First-principles data

Sc3RhPd2Ga3 [P-62m] | r²SCAN | energy of formation: -0.91 eV per atom
CSi7 [C2/m] | r²SCAN (remark: doubtful: a label or description may not fit the structure that was computed) | energy of formation: 0.92 eV per atom